Simulation summary

When an S atom (bonded to H and C, and to In of the surface; donating an H bond to O) of intact adsorbed EtSH on clean bixbyite In2O3(111) surface (adsorbed at a surface density of 0.56 × 10¹⁴ per cm²) is calculated with PBEsol ΔSCF on r2SCAN+rVV10 geometries (remark: its lab check passed, but had no case like this; at best metastable, as a reacted form is lower), the binding energy E_b of the sulfur 2p3/2 level with respect to the vacuum level of the surface without adsorbates (calibrated to one measured line) is 168.89 eV.